Compound  Space group  Functional  Remark  E_onset (direct absorption, α = 1/μm) [eV]  Calculated absorption onset relative to the band gap [eV]  E_onset (direct absorption, α = 10/μm) [eV]  Direct optical absorption coefficient α at λ = 589 nm [per μm]  Ideal solar cell efficiency η (thickness L = 0.5 μm, direct absorption) [%]
CsSbTeO₆  Imma  r²SCAN shifted to the HSE06 gap  -  3.55  0.93  4.63  0.00  0.9
Li₅VO₄F  Cc  r²SCAN+U shifted to the HSE06 gap  -  3.13  0.12  5.93  0.00  1.6
C₅H₇N₉  Pc  r²SCAN+rVV10 shifted to the HSE06 gap  -  4.96  0.21  5.20  0.00  0.0
Na2SrPaF8  I-4m2  r²SCAN shifted to the HSE06 gap  -  5.46  2.28  8.94  0.00  0.1
C15H13BrN2O  P21  r²SCAN+rVV10 shifted to the HSE06 gap  -  4.29  0.09  4.29  0.00  0.0
RbVF4  Cmmm  r²SCAN+U shifted to the HSE06 gap  -  4.88  1.31  4.95  0.00  0.1
RbSb₂(PO₄)(SO₄)₂  P1̄  r²SCAN shifted to the HSE06 gap  -  5.65  0.06  5.70  0.00  0.0
K₂GeOS₂  C2/m  r²SCAN+rVV10 shifted to the HSE06 gap  -  4.41  0.27  5.28  0.00  0.0
KSrVO4  Pnma  r²SCAN shifted to the HSE06 gap  -  5.52  0.00  5.65  0.00  0.0
RbZnCl3  Cmc21  r²SCAN+rVV10 shifted to the HSE06 gap  -  5.90  0.05  6.50  0.00  0.0
(NH4)2HPO4  P21/c  r²SCAN+rVV10 shifted to the HSE06 gap  -  7.83  0.98  8.60  0.00  0.0
NaGdBr₄  P1̄  r²SCAN+rVV10 shifted to the HSE06 gap  -  4.69  0.16  5.76  0.00  0.0
Hg(HF)₂(AsF₆)₂  P1̄  r²SCAN+rVV10 shifted to the HSE06 gap  -  6.49  0.47  6.90  0.00  0.0
Li2TcF6  P42/mnm  r²SCAN shifted to the HSE06 gap  -  4.57  0.20  7.32  0.00  0.0
MnInCl3  C2/m  r²SCAN+U+rVV10 shifted to the HSE06 gap  -  3.43  0.01  3.44  0.00  1.6
LaGaO₃  P4/mbm  r²SCAN shifted to the HSE06 gap  -  5.43  0.71  5.96  0.00  0.0
Cs₆U₅O₁₂(AsO₄)₄  P1̄  r²SCAN shifted to the HSE06 gap with spin–orbit coupling  -  3.91  0.07  4.52  0.00  0.1
NaSbBr2Cl4  P42/m  r²SCAN+rVV10 shifted to the HSE06 gap  -  2.88  0.09  3.26  0.00  5.9
C10H12AgN5O3  C2/c  r²SCAN+rVV10 shifted to the HSE06 gap  -  3.97  0.00  4.01  0.00  0.0
Cu3(PO4)2  P-1  r²SCAN shifted to the HSE06 gap  -  3.82  0.07  4.14  0.00  0.2
Li2CaSiO4  I-42m  r²SCAN shifted to the HSE06 gap  -  7.76  0.54  8.22  0.00  0.0
BiSnF₅  Cm  r²SCAN shifted to the HSE06 gap  -  4.55  0.15  5.22  0.00  0.0
NdMoO4Cl  Pbam  r²SCAN shifted to the HSE06 gap  4f levels left out  4.49  0.69  5.20  0.00  0.0
C₈H₃₄Al₂N₆O₁₆P₄  P1̄  r²SCAN+rVV10 shifted to the HSE06 gap  -  7.72  0.56  8.84  0.00  0.0